formula	system	method	remark	calculated band gap (counting any defect levels) [eV]
Fe-doped m-ZrO2 (P21/c), 18.8 cat% Fe, with 4.69% compensating O vacancies	fully relaxed Zr26Fe6O61 supercell, one special quasi-random structure	HSE06	not checked against measurements; an electronic state is unsure	3.39